First-principles data

CuHg₂InSe₄ in I-42m, No. 121 | DFT-HSE06 | theoretical least direct gap: 0.29 eV | theoretical band gap with spin-orbit coupling: 0.19 eV | density: 6.86 g/cm³ | energy above competing phases: 4 meV/atom
Zr₅Pt₃ in P6₃/mcm, No. 193 | DFT-r2SCAN | density: 10.87 g/cm³ | energy above competing phases: 17 meV/atom | cohesive energy: 6.58 eV/atom | states at Fermi level: 0.97 per eV per atom
Ba₃InN in C2/m, No. 12 | r2SCANh | density: 4.94 g/cm³ | energy above competing phases: -10 meV/atom
Zr₂CoGe₂(31-1) surface in C2/m, No. 12 | DFT-r2SCAN | surface energy: 1.74 J/m2
TbCuTe₂(10-12) surface in P3m1, No. 156 | band alignment (HSE06, as a correction to r2SCAN+rVV10) (remark: a learned potential puts a cut that couldn't be used 0.11 J/m² lower; 4f levels left out) | limiting barrier from GaAs by HSE06: -0.34 eV | barrier for holes from GaAs by HSE06 at the most stable face: -0.34 eV | barrier for electrons from GaAs by HSE06 at the most stable face: -0.03 eV
Ti₆ZnSn in Pm-3, No. 200 | DFT-r2SCAN | net magnetic moment: 0.00 μB/atom
Ge₂As₂Se₅ in P-3m1, No. 164, interstitial P | the study of a defect (r2SCAN+rVV10, against HSE06's band edges) | defect's formation energy in mid-gap, under the growth that favours it: 0.90 eV | interstitial's formation energy in mid-gap, from its element: 0.90 eV
orthorhombic aluminum molybdate | DFT-HSE06 | theoretical least direct gap: 5.48 eV | density: 3.39 g/cm³ | energy above competing phases: -56 meV/atom
Ni₁₅Zn₄Ge in P4/mmm, No. 123 | DFT-r2SCAN | bulk modulus: 197 GPa
MoRh₂(010) surface in Cmcm, No. 63 | DFT-r2SCAN | work function: 4.68 eV
Ag₃InGa₂Se₆ in I-4, No. 82 | HSE06+D3 | volume: 24.9 Å³/atom
La₁₂Ag₃InGe₄S₂₈ in P3, No. 143 | r2SCANh | theoretical band gap: 1.20 eV
AsTeS₅ in P1, No. 1 | DFT-HSE06 | theoretical band gap: 2.30 eV
KRhCd₃(010) surface in Imma, No. 74 | DFT-r2SCAN | surface energy: 0.62 J/m2
La₂CoO₄ in P4₂/ncm, No. 138 | DFT-r2SCAN | shear modulus: 35 GPa | Young's modulus: 97 GPa
Zn₁₂HfGe₅O₂₄(1-32) surface in P1, No. 1 | DFT-r2SCAN (remark: may be polar) | surface energy: 1.19 J/m2
cupric oxide in P4₂/mmc, No. 131 | DFT-r2SCAN | density: 6.14 g/cm³ | energy above competing phases: 9 meV/atom | cohesive energy: 4.13 eV/atom; vs experimental value: CuO (C2/c): cohesive energy = 741 kJ/mol, or 3.84 eV per atom (heats of formation); CuO (tenorite, C2/c): density = 6.4 g/cm³
ZnCN2 in I-42d, (110) surface | DFT-r2SCAN | surface energy: 0.42 J/m2
Bi12SnO20 in I23, Sc on Sn's site | the study of a defect (r2SCAN, against HSE06's band edges) | defect's formation energy in mid-gap, under the growth that favours it: 0.23 eV | defect's formation energy in mid-gap on its cheapest site, under the growth that favours it: 0.23 eV
rock-salt PbTe in Fm-3m | the study of doping limits (r2SCAN, against HSE06's band edges) | n-type doping limit below the conduction-band bottom: 0.072 eV | p-type doping limit above the valence-band top: -0.19 eV
FeSbSe in P2₁/c, No. 14 | a search for surface states (r2SCAN) (remark: may differ on a face or cut of like energy) | theoretical reach of empty surface states into the gap: 0.24 eV | theoretical reach of filled surface states into the gap: 0.25 eV | theoretical part of the gap that surface states fill: 0.49 eV
ordered PbHf₀.₅Zr₀.₅O₃ in R3, No. 146 | DFT-r2SCAN | theoretical band gap: 3.51 eV
NaAg₇Rh₈S₁₆ in Cm, No. 8 | r2SCANh | volume: 19.3 Å³/atom
Mg2AuZn in P21/m | DFT-r2SCAN | volume: 18.0 Å³/atom
hexagonal K3Bi in P63/mmc, (0001) surface | r2SCAN+rVV10 | ionization energy: 2.45 eV
Y2O2(O2) in C2/m, (001) surface | DFT-r2SCAN | surface energy: 1.06 J/m2
Sc2TeS2 in Immm | the study of doping limits (r2SCAN, against HSE06's band edges) | n-type doping limit below the conduction-band bottom: -0.22 eV | p-type doping limit above the valence-band top: 0.41 eV
Ag₈FeSb₇S₈ in Cm, No. 8 | r2SCAN+rVV10 (remark: the magnetic order is undecided) | net magnetic moment: 0.13 μB/atom
zinc oxide in F-43m, No. 216 | DFT-r2SCAN | formation energy: -1.63 eV/atom; vs experimental value: ZnO (wurtzite, P63mc): formation enthalpy = -83.17 kcal/mol
Ba₂Ag₂Sn in C2/c, No. 15 | DFT-r2SCAN | shear modulus: 17 GPa | Young's modulus: 44 GPa
La3GaO6 in Cmc21, neutral Ga vacancy | DFT-r2SCAN | change of the net moment by a vacancy: 1 μB
Zr3TiO8 in I-42m, Sc on Zr's site | r2SCAN, against HSE06's band edges | defect's donor level, below the conduction-band bottom: 4.04 eV | defect's deepest level, from the nearer band edge: 1.09 eV | defect's acceptor level, above the valence-band top: 1.09 eV | defect's classical barrier to capture: 1.08 eV | peak energy of the acceptor's emission: 2.71 eV